Simulation summary

The band of the Si-O stretch of OH bonded to Hf and Si (one mode per cell) at the reacting site after the step Hf-O-H* + Ti(OMe)4 → Hf-O-Ti(OMe)3* + MeOH (earlier: HfCl4 binds at O-H and loses Cl as HCl, then H2O replaces the grafted group's Cl with OH, releasing HCl (three times)) on OH-terminated α-cristobalite SiO2(101) with 4.9 single Si-OH groups per nm² (cell area 1.6 nm²) was studied in PBEsol (remark: not checked against measurements; the product may have lower forms; rough, from few k-points), where its absolute IR intensity A per cell (E ∥ surface, both directions summed) equals 170 km/mol.